| compound | space group | system | theory | density of states within about 0.4 eV of the Fermi energy [states/eV per atom] |
|---|---|---|---|---|
| Ti2C | Fd-3m | Ba substituting for Ti, 12.5% Ba | HSE06 | 0.423 |